Simulation summary

According to PET-OMat-S (machine-learned potential), L10 PdHg (biaxially strained by +4.5% in the (001) plane, cell otherwise fixed) (remark: without LO-TO splitting) has a highest-frequency Γ mode without LO–TO splitting of 110 cm⁻¹. At the PBE level, monoclinic Ru₃Co₂Al₅ (space group P2/m) shows a density of electronic states g(E) within roughly 0.2 eV on either side of the Fermi level of 0.642 states/eV per atom. According to PBEsol, tetragonal GeGa₂Te₄ (space group I4̄m2) (lattice parameters set to GeSb₂Te₄ values) has a ⟨d_NN⟩ of 2.868 Å and a mean distance between the gallium site and the 6 closest atoms of 2.956 Å. According to PBEsol, rhombohedral Al₈AsP₃Sb₄ (space group R3m) (under 3 GPa pressure) has a lattice constant a of 8.133 Å, a c-axis length of 20.05 Å, a D_calc of 3.776 g/cm3, a ⟨d_NN⟩ of 2.429 Å, a shortest P nearest-neighbour distance of 2.351 Å and a longest P–neighbour distance in the first coordination sphere of 2.438 Å. According to PBE, tetragonal Cd₄STe₃ (space group P4̄m2) has an average electron effective mass of 0.06 m_e. At the PBE level, tetragonal TiNiSi₂ (space group P4/mmm) shows a lattice constant a of 3.812 Å, a c-axis length of 3.536 Å, a D_calc of 5.258 g/cm3 and a ⟨d_NN⟩ of 2.600 Å. According to WC, tetragonal InAlPSb (space group P4̄m2) has a single-crystal elastic constant C33 of 85.41 GPa and a single-crystal elastic constant C44 of 36.52 GPa. According to PBE+D3(BJ), cubic gallium monosulfide (GaS) (space group Fm3̄m) (remark: doubtful) has a total-energy difference E − E_R3̄m of 167.1 meV per atom. At the PET-OMAD-S (machine-learned potential) level, monoclinic BaLaBi₂Sb₂ (space group Cm) shows a lowest q = 0 optical phonon frequency ν_opt (minus sign if imaginary) of 40.26 cm⁻¹. According to PBEsol, NiAs-type SnCu (space group P63/mmc) (at 3 GPa) has a lattice constant a of 4.077 Å, a c-axis length of 4.937 Å, a D_calc of 8.518 g/cm3, a ⟨d_NN⟩ of 2.563 Å, a shortest Sn nearest-neighbour distance of 2.658 Å and a longest Sn–neighbour distance in the first coordination sphere of 2.658 Å. In the lab, SnCu (NiAs type, P63/mmc) at ambient pressure shows a = 4.198, c = 5.096 Å (298 K). According to r²SCAN, CrSi2-type tantalum digermanide (uniaxial strain ∥ [0001]: +1%) has a ⟨ε_⊥⟩ of -0.192 %. According to LDA, trigonal HfW₃Mo₂N₆ (space group P3̄m1) (under 16 GPa pressure) has a density of electronic states g(E) within roughly 0.4 eV on either side of the Fermi level of 0.366 states/eV per atom.